Simulation summary

monoclinic InGaZnO₄ in P2/m, W_In-Sn_Ga complex, alloy with ordered site occupancy / HSE06 (remark: Sn_Ga–W_In(+2) can rearrange into a lower defect) / complex binding energy (n-type limit, E_F = E_c, energy cost of separating the pair) -0.28 eV / complex binding energy (neutral defects, energy cost of separating the pair) -0.28 eV
monoclinic ZrO2 in P21/c, Al on Zr's site next to interstitial H / PBE0 / complex binding energy (Al_Zr× + Hᵢ• -> (Al_Zr–Hᵢ)•, energy cost of separating the pair) 0.39 eV / complex binding energy (Al_Zr′ + Hᵢ• -> (Al_Zr–Hᵢ)×, energy cost of separating the pair) 0.78 eV / complex binding energy (Al_Zr′ + Hᵢ′ -> (Al_Zr–Hᵢ)′′, energy cost of separating the pair) 0.09 eV